First-principles data

[HSE06] •N≡Ga2Al dangling bond with an added F, near the interface of Si3N4 on polar-face Al0.25Ga0.75N, in the Al0.25Ga0.75N, 1.1 Å away from interface 2 with Si3N4, nitrogen face (000-1) (remark: one site in one model; this method missed its lab check): isotropic N-14 hyperfine coupling of the atom with the most spin (charge state +1) = 20.1 MHz
[RPBE//r²SCAN+rVV10] GaF3(01-12), fivefold site, reaction Ga(tfac)3* → Ga vacancy + Ga(tfac)3(g) (tfac = trifluoroacetylacetonate) at a top Ga atom (originally bonded to 5 F), 2.01 nm² surface cell (remark: not checked against measurements; a state may be metastable): desorption energy of the etch product = -1.72 eV
[HSE06] interface-adjacent O vacancy for o-HfO2(100) on a-SiO2, orthorhombic HfO2, 4.5 Å from interface 2, Hf CN = 3 (remark: one site in one model; this method missed its lab check): isotropic Hf-177 hyperfine coupling of the atom with the most spin (charge state -1) = -30.2 MHz
[PBEsol ΔSCF on r²SCAN+rVV10 geometries] clean monoclinic ZrO2(-111) surface, C atom (in C6H18HfN3; bonded to 3 H and N; one of 6 alike) of the adsorbed product of the step Hf(NMe2)4 → Hf(NMe2)3* + NMe2*, surface concentration Γ = 0.75 nm⁻² (remark: not checked against measurements; the product may have lower forms): core-level C 1s binding-energy shift (relative to C bonded to 3 H and N in gaseous Hf(NMe2)4, a mean over 8 such atoms) = -0.10 eV
[PBEsol] Ruddlesden-Popper phase Ca4Zr3O10, (001) film at +2% biaxial strain, space group Pc (remark: not checked against measurements; the Ruddlesden-Popper cell can't hold tilts that may lower it): lowest zone-center optical phonon (34-atom cell, no LO-TO splitting) = 75 cm-1, highest zone-center optical phonon (34-atom cell, no LO-TO splitting) = 732 cm-1
[r²SCAN+rVV10] hydrogenated amorphous silicon carbide (a-SiC:H, 42 at.% H, Si40C44H60 cell), reaction Si-C + HCl → Si-Cl + H-C of one molecule with one Si-C bond, at one 1.9 Å bond picked for a low transition state, with the attacked Si bonded to 4 C, and the leaving C to 4 Si at angles of 84°, 104° and 136° to the bond, before the molecule comes (remark: the glass is a bond-switching model): Bader charge of the attacked Si = 2.78 e, Bader charge of the leaving C = -2.71 e
[RPBE on r²SCAN geometries] OsAl [Pm-3m], vacancy-mediated migration of Ag, substituting for Os, as a complex with a vacant Os site (remark: the same calculation in r2SCAN missed its lab check; an upper bound): activation energy of diffusion at a fixed vacancy concentration = 2.63 eV
[optB88-vdW//rev-vdW-DF2] Ti(CH3)Cl3 on Si-terminated C54 TiSi2(111) with a preadsorbed hydrogen density of 17.6 × 10¹⁴ atoms/cm², surface cell area 1.36 nm² (remark: the same calculation in rev-vdW-DF2 missed its lab check on clean surfaces; the surface itself rearranges; the layer rearranges into a higher form than its reference, and a lower one may exist; it may split as it lands; an adsorbed state may be short-lived; the layer has a lower arrangement that the search missed; the search may have missed a lower arrangement of the layer; may include a further rebuilding of the surface): change in adsorption energy from the clean surface (positive if weaker) = 0.52 eV
[PBEsol on HSE06 geometries] monoclinic Ga2O3, Zn-Hf pair (Zn_Ga–Hf_Ga), charge +1, spin 1/2, on the Ga site with 4 O at a mean 1.84 Å and the Ga site with 6 O at a mean 2.00 Å, about C1 symmetry, nucleus: Ga with 4 O at 1.83 to 1.88 Å, 3.26 Å from the atom with the most spin (remark: the isotropic part lacks core polarization): isotropic ⁶⁹Ga hyperfine coupling a = -30.2 MHz, axial ⁶⁹Ga hyperfine coupling b (A∥ = a + 2b) = 0.80 MHz
[r²SCAN ΔSCF on HSE06 geometries] SiO2/GaN (polar faces), N atom (bonded to 1 Ge at 1.78 Å and 3 Ga at 2.04 to 2.06 Å; bonded to the added Ge; 1.3 Å into the GaN from the interface at the Ga face (0001) of GaN) at a Ga dangling bond (backed by three N) with Ge in place of the Ga (charge +2; 1.2 Å into the GaN from the interface at the Ga face (0001) of GaN) in a stack (remark: atoms' shifts narrowly missed their lab check; one small model of the interface): core-level N 1s binding-energy shift (relative to the mean line inside the GaN without the defect) = 1.59 eV
[HISS] As dangling bond (backed by one As, one Ga and one In) with added NH2 near the interface of Al2O3 on As-terminated In0.5Ga0.5As(001), 1.3 Å inside In0.5Ga0.5As from interface 2, where its bottom As-terminated (001) surface meets Al2O3 (remark: one site in one model; a metastable level in HSE06; a lower structure may be missing; the passivant also bonds to other atoms; the defect moves or rebonds away from this site; its depth differs with its charge; the same calculation in HSE06 missed its lab check): transition level above valence band of In0.5Ga0.5As (-1/-2) = 0.81 eV
[PBEsol] rock-salt MgO with 1 Zn for Mg in 16 formula units, stress-free, space group Im-3m (remark: not checked against measurements): lowest zone-center optical phonon (32-atom cell, no LO-TO splitting) = 171 cm-1, highest zone-center optical phonon (32-atom cell, no LO-TO splitting) = 578 cm-1
[optB88-vdW on rev-vdW-DF2 geometries] clean molybdenum (110) surface, ordered monolayer of the sulfonic acid C6H6O3S (R-SO3H → RSO3* + ½ H2, R = phenyl), 4.09 molecules/nm², 2 per cell (remark: not checked against measurements; noisy by about 0.05 eV): work function of the uncoated surface = 4.85 eV
[r²SCAN+rVV10] β-Si3N4(0001) surface terminated with 6.0 NH2 and 6.0 NH per nm², band of the symmetric N-C stretch of CH3 bonded to N (one mode per cell) at the reacting site after the step N-H* + Mo(NtBu)2(NMe2)2 → N-Mo(NtBu)2(NMe2)* + HNMe2, cell area 1.5 nm² (remark: not checked against measurements; the product may have lower forms): infrared intensity (per cell, field normal to the surface) = 0.4 km/mol
[r²SCAN+rVV10] Si(100)-(2×1), with one Cl on each dimer atom, N atom (in C6H18AlN3; bonded to 2 C and Al, and to Si of the surface) of reacted Al(NMe2)3 (turned into C6H18AlClN3 (with Cl from the slab, on Si)), coverage 0.85 per nm² (remark: other products may be lower): bond length N-C = 1.49 Å, bond length N-Al = 2.07 Å, bond length N-Si (to the surface) = 1.85 Å, height above the adsorbate-free surface's top heavy atom = -0.2 Å
[rev-vdW-DF2] CH3CHOH adsorbed on Ru(0001) with a precoverage of 2.9 CH2CHCH2 nm⁻², surface cell area 1.02 nm²: O-H bond length within the adsorbate = 0.99 Å